{"formula": "Li1 Mg7", "sg": "P-6m2", "case": "Ag_Mg center (site 2 of 3), 1-in-21 replacement", "xc": "DFT-PBEsol", "energy of substitution [eV]": -0.34}
{"formula": "beta-NaS", "sg": "P63/mmc", "case": "neutral S vacancy, 32-atom cell", "xc": "DFT-r2SCAN", "computed max. energy gap near E_F [eV]": 1.821, "computed energy of the lowest unoccupied state relative to the highest occupied state [eV]": 1.821}
{"formula": "Pd1 Pt1 Si1", "sg": "I-4m2", "case": "Ge_Si center, 1-in-8 replacement", "xc": "optB88-vdW", "DOS near E_F (about ±0.4 eV) [states/eV per atom]": 0.425}
{"formula": "galena (lead sulphide)", "sg": "Fm-3m", "case": "(001) surface, 18.0 Å thin film", "xc": "DFT-PBE", "γ_surf [J m⁻²]": 0.16}
{"formula": "rock salt yttrium(III) nitride", "case": "(001) surface, 7.4 Å thin film", "xc": "WC", "electron affinity [eV]": 2.67}
{"formula": "ordered InP0.5Sb0.5", "sg": "Pmn21", "xc": "PBE+D2", "remark": "doubtful: it includes the strain energy of another functional's geometry", "E_f [eV per atom]": 0.13}
{"formula": "B2O3", "sg": "R-3c", "case": "sheet, 4 layers", "xc": "rev-vdW-DF2", "energy of cleavage [J m⁻²]": 0.28}
{"formula": "silver subfluoride (Ag2F)", "case": "(10-10) surface, 10.2 Å thin film", "xc": "MACE-MPA-0 (machine-learned potential)", "γ_surf [J m⁻²]": 0.59}
{"formula": "Na2TaNbO6", "sg": "R3", "xc": "DFT-PBEsol", "E_f [eV per atom]": -2.63}
{"formula": "Ca1 Ge1 Si1", "sg": "R3m", "case": "(11-20) surface, 11.7 Å thin film", "xc": "DFT-r2SCAN", "γ_surf [J m⁻²]": 1.02}
{"formula": "Ti2NbAl8", "sg": "Cm", "xc": "DFT-PBE", "DOS near E_F (about ±0.4 eV) [states/eV per atom]": 0.455, "mixing enthalpy with respect to C2/m Nb3Al8 and C2/m Ti3Al8 [meV atom⁻¹]": -5.207}
{"formula": "ordered InSe0.75S0.25", "sg": "Cm", "case": "sheet, number of layers: 1", "xc": "PBE+D3", "remark": "doubtful", "IP [eV]": 6.04}
{"formula": "Ru1 Se1 Te1", "sg": "Pmn21", "case": "(010) surface, 12.3 Å thin film", "xc": "DFT-PBEsol", "electron work function [eV]": 4.68}
{"formula": "wurtzite SiGe", "sg": "P63mc", "case": "(11-20) surface, 7.8 Å film, hydrogen-capped", "xc": "HSE06@PBE", "IP [eV]": 5.14}
{"formula": "wurtzite gallium mononitride", "case": "(10-10) surface, 5.5 Å thin film", "xc": "r²SCAN+D4", "remark": "doubtful: it includes the strain energy of another functional's geometry", "γ_surf [J m⁻²]": 1.94}
{"formula": "Al3 Au1 Co2 Cu1 In3", "sg": "Pm", "xc": "LAK", "DOS near E_F (about ±0.4 eV) [states/eV per atom]": 0.348}